Within GGA-PBEsol, a (001) film of CaGaAl2 (about 11 Å thick (on the ordered crystal's own axes)) is found to have a computed energy gap of 0.00 eV. Within r2SCAN+rVV10, a cadmium atom occupying a sodium lattice site in Rb2NaAsF6 [Fm-3m] (on 1 of 4 sublattice sites) is found to have a substitution energy E_sub of 4.28 eV.